First-principles data

LaSb₂As₃ in P6̄m2, #187 by r²SCAN → formation enthalpy -0.39 eV atom⁻¹
Mn₂Ag₄GaSi in R3̄m, #166 by LDA (remark: doubtful: it includes the strain energy of another functional's geometry) → formation enthalpy 0.31 eV atom⁻¹
YBi₂FeO₆ in R3, #146 by PBE → formation enthalpy -1.76 eV atom⁻¹
AuInSe₂ in P4̄m2, #115 by r²SCAN → formation enthalpy -0.37 eV atom⁻¹
AlBAs2 in P-3m1 by LDA → formation enthalpy 0.17 eV atom⁻¹
LiNbO3-type zinc metagermanate in R3c, #161 by PBE → formation enthalpy -1.48 eV atom⁻¹
platinum digermanide in I4/mmm, #139 by PBE → formation enthalpy 0.01 eV atom⁻¹
InGa2AlAs4 in Cm by LDA → formation enthalpy -0.32 eV atom⁻¹
SnGeC14 in P-42m by r2SCAN+rVV10+SOC (remark: doubtful: it includes the strain energy of another functional's geometry) → formation enthalpy 1.03 eV atom⁻¹
In₄ScAlN₆ in P3m1, #156 by PW91 (remark: doubtful: it includes the strain energy of another functional's geometry) → formation enthalpy -0.41 eV atom⁻¹
MnIrNiIn in F-43m by PET-OMat-S (machine-learned potential) → formation enthalpy -0.10 eV atom⁻¹
ZnWO4 in C2/c by r²SCAN (remark: doubtful: it includes the strain energy of another functional's geometry) → formation enthalpy -2.08 eV atom⁻¹; vs experiment: ZnWO4 (monoclinic, P2/c): formation enthalpy -1230.9 kJ/mol (298 K)